Computed values

[r2SCAN] CdZn2Se2Te [P3m1, #156]: density ρ = 5.502 g/cm³, mean nearest-neighbour distance = 2.538 Å, unit cell dimension a = 4.195 Å, unit cell dimension c = 10.47 Å, mean bond length between the Cd site and its 4 nearest neighbours = 2.719 Å
[PBEsol] SbTaO4 [Pnc2, #30]: ΔHf = -2.19 eV/atom